Calculations on a Hf atom (bonded to 5 O at 1.97 to 2.24 Å and 1 N at 2.16 Å; bonded to the added N; 1.5 Å into the orthorhombic Hf0.5Zr0.5O2 from the interface) at an O vacancy with added N (charge +3; spin moment 2 μB; 0.1 Å into the orthorhombic Hf0.5Zr0.5O2 from the interface) in a stack of o-Hf0.5Zr0.5O2(100)/a-SiO2 heterostructure with r²SCAN ΔSCF on HSE06 geometries (remark: atoms' shifts narrowly missed their lab check; one small model of the interface; the alloy is an ordered stand-in; the mean of any spin-split line; includes a wider rearrangement of the stack; atoms move off their sites; the frozen core made Hf's shifts 21% too large in test molecules) yield a core-level Hf 4f binding-energy shift (relative to the mean line inside the orthorhombic Hf0.5Zr0.5O2 without the defect) of 0.64 eV.